DFT results

Compound  System  Theory  C<sub>Q</sub>(⁶⁹Ga) [MHz]  Spin density integrated over the atom's Voronoi cell [electrons]
GaN  (B<sub>Ga</sub>–V<sub>Ga</sub>) defect complex, charge 0, spin 3/2, about C1 symmetry, nucleus: Ga with 4 N at 1.93 to 1.99 Å, 1.99 Å from the atom with the most spin  DD-PBE0 on HSE06 geometries  16.0  -0.007